Simulation summary

Sr2CdAs2 (space group Cmc21), holes | r²SCAN with spin–orbit coupling (remark: The undoped crystal's own electrons and holes change the coefficient by 10 μV/K or more up to 10¹⁸ per cm³ at 900 K, and the second set's often at heavier doping and lower temperature too. Those values hang on the gap, and on giving electrons and holes the same relaxation time. r2SCAN usually makes a gap too narrow. HSE06 gives these bands a gap of 1.19 eV) | Seebeck coefficient at 600 K and a carrier concentration of 1e+18 cm⁻³: 540 uV/K | Seebeck coefficient at 600 K and a carrier concentration of 1e+19 cm⁻³: 346 uV/K | Seebeck coefficient at 600 K and a carrier concentration of 1e+20 cm⁻³: 179 uV/K | Seebeck coefficient at 600 K and a carrier concentration of 1e+21 cm⁻³: 75 uV/K
La3Pt4 (space group R-3) | r2SCAN meta-GGA | root-mean-square displacement of La along one axis at 0 K: 0.038 Å | root-mean-square displacement of Pt along one axis at 0 K: 0.039 Å